Simulation summary

## Mn13Fe3 (space group Amm2), Ni substituting for Fe (next to 2 Fe and 10 Mn), 1 in 6
PET-OMat-S (machine-learned potential) results
substitution energy: 0.05 eV